At the r2SCAN on HSE06 geometries level, a Nb–Sr defect pair (Nb_Zr–Sr_Zr) in monoclinic zirconia (charge -2, spin 1/2, about C1 symmetry, nucleus: Zr with 7 O at 2.06 to 2.27 Å, 3.41 Å from the atom with the most spin) (remark: hardly checked against measurements for such a metal; the isotropic part is numerically unsure by about 3 MHz; the isotropic part lacks core polarization; in a test radical the isotropic part was over 25% off the all-electron value) shows an isotropic hyperfine parameter a for zirconium-91 of -8.37 MHz.